Computed values

| crystal | case | theory | remark | result |
|---|---|---|---|---|
| AlN (P63mc) at a doping level of 1.3×10²¹ cm⁻³ (2.78% substitution of Al by Ga) | neutral dopants in a periodic supercell, undoped r2SCAN lattice parameters, without SOC | LAK on r2SCAN geometries | not checked against measurements | M_rms·V_cell for dopant scattering of electrons (q = 0.63 Å⁻¹, states 0.80 eV from Ec) 25 eV Å³ |
| Zn-site-doped ZnO (P63mc, [V]/([V]+[Zn]) = 2.78%, N_V = 1.2×10²¹ cm⁻³) | neutral dopants in a periodic supercell, undoped r2SCAN lattice parameters, without SOC | r2SCAN | not checked against measurements | M_rms·V_cell for dopant scattering of electrons (q = 0.60 Å⁻¹, states 1.05 eV from Ec) 24 eV Å³ |
| Te-doped InSb (F-43m, 9.0×10²⁰ cm⁻³, 6.25% of Sb sites substituted) | ordered doping with neutral centers, lattice parameters constrained to undoped r2SCAN+rVV10 values, excluding spin-orbit coupling | HSE06 on r2SCAN geometries | not checked against measurements | M_rms·V_cell for dopant scattering of electrons (q = 0.96 Å⁻¹, states 0.72 eV from Ec) 41 eV Å³ |
| I-doped wurtzite CdS (P6₃mc) with I on 1.39% of the S sites (2.8×10²⁰ cm⁻³) | ordered doping with neutral centers, lattice parameters constrained to undoped r2SCAN+rVV10 values, excluding spin-orbit coupling | r2SCAN | not checked against measurements | M_rms·V_cell for dopant scattering of electrons (q = 0.31 Å⁻¹, states 0.46 eV from Ec) 110 eV Å³ |
| tungsten-doped c-SrTiO3 (Pm-3m) (W on 12.5% of Ti sites, 2.1×10²¹ W atoms per cm³) | neutral dopants in a periodic supercell, undoped r2SCAN lattice parameters, without SOC | HSE06 on r2SCAN geometries | not checked against measurements | M_rms·V_cell for dopant scattering of electrons (q = 0.80 Å⁻¹, states 0.09 eV from Ec) 140 eV Å³ |
| Cl-doped ZnSe (F-43m, 6.9×10²⁰ cm⁻³, 3.12% of Se sites substituted) | neutral dopants in a periodic supercell, undoped r2SCAN lattice parameters, without SOC | r2SCAN | not checked against measurements | M_rms·V_cell for dopant scattering of electrons (q = 0.55 Å⁻¹, states 1.38 eV from Ec) 20 eV Å³ |
| Br-doped ZnSe (F-43m, 6.9×10²⁰ cm⁻³, 3.12% of Se sites substituted) | neutral dopants in a periodic supercell, undoped r2SCAN lattice parameters, without SOC | r2SCAN | not checked against measurements | M_rms·V_cell for dopant scattering of electrons (q = 0.55 Å⁻¹, states 1.38 eV from Ec) 13 eV Å³ |
| α-Ga2O3 (R-3c) with Ge on 6.25% of the Ga sites (2.6×10²¹ cm⁻³) | periodic array of neutral dopants, at the undoped r2SCAN lattice, no spin-orbit coupling | TASK on r2SCAN geometries | not checked against measurements | M_rms·V_cell for dopant scattering of electrons (q = 0.86 Å⁻¹, states 1.91 eV from Ec) 82 eV Å³ |
| Tl-doped InP (F-43m, 6.1×10²⁰ cm⁻³, 3.12% of In sites substituted) | ordered doping with neutral centers, lattice parameters constrained to undoped r2SCAN+rVV10 values, excluding spin-orbit coupling | r2SCAN | not checked against measurements | M_rms·V_cell for dopant scattering of electrons (q = 0.93 Å⁻¹, states 0.90 eV from Ec) 75 eV Å³ |
| P-doped GaAs (F-43m, 6.9×10²⁰ cm⁻³, 3.12% of As sites substituted) | neutral dopants in a periodic supercell, undoped r2SCAN lattice parameters, without SOC | r2SCAN | not checked against measurements | M_rms·V_cell for dopant scattering of electrons (q = 0.96 Å⁻¹, states 0.42 eV from Ec) 12 eV Å³ |
| heavily C-doped Si3Ge (P-4m2) with 1.56% substitution on the Ge sublattice (1.9×10²⁰ cm⁻³) | ordered alloy, neutral dopants in a periodic supercell, undoped r2SCAN lattice parameters, without SOC | r2SCAN | not checked against measurements | M_rms·V_cell for dopant scattering of electrons (q = 0.40 Å⁻¹, states 0.20 eV from Ec) 14 eV Å³ |
| selenium-doped c-BN (F-43m) (Se on 1.56% of N sites, 1.3×10²¹ Se atoms per cm³) | neutral dopants in a periodic supercell, undoped r2SCAN lattice parameters, without SOC | TASK on r2SCAN geometries | not checked against measurements | M_rms·V_cell for dopant scattering of electrons (q = 1.74 Å⁻¹, states 0.00 eV from Ec) 58 eV Å³ |
| 2H-MoSe2 (P63/mmc) with a substitutional O_Se density of 3.2×10²⁰ cm⁻³ (1% of the Se sublattice) | non-SOC calculation, bulk layered phase, ordered array of charge-neutral dopants, undoped lattice constants from r2SCAN+rVV10 | LAK on r2SCAN+rVV10 geometries | not checked against measurements | M_rms·V_cell for dopant scattering of electrons (q = 0.76 Å⁻¹, states 0.00 eV from Ec) 18 eV Å³ |
| cubic SrTiO3 (Pm-3m) with Si on 3.7% of the Ti sites (6.2×10²⁰ cm⁻³) | periodic array of neutral dopants, at the undoped r2SCAN lattice, no spin-orbit coupling | r2SCAN | not checked against measurements | M_rms·V_cell for dopant scattering of electrons (q = 0.54 Å⁻¹, states 0.04 eV from Ec) 31 eV Å³ |
| InGaZnO4 (R3m) with W on 4% of the In sites (4.9×10²⁰ cm⁻³) | crystal with Ga and Zn in separate layers, periodic array of neutral dopants, at the undoped r2SCAN lattice, site symmetry 3m, no spin-orbit coupling | TASK on r2SCAN geometries | not checked against measurements; dopant states pin the Fermi level, so the carrier count is an estimate | M_rms·V_cell for dopant scattering of electrons (q = 0.50 Å⁻¹, states 0.80 eV from Ec) 79 eV Å³ |